DFT results

Formula; System; Method; Remark; Impurity segregation energy from substitutional solution in bulk molybdenum, energetically most favourable site (negative if bound) [eV]
Re at the Σ11 (332)[1-10] symmetric tilt grain boundary in bcc Mo; one solute atom per 0.93 nm²; RPBE; the same calculation in r2SCAN missed its lab check; -0.48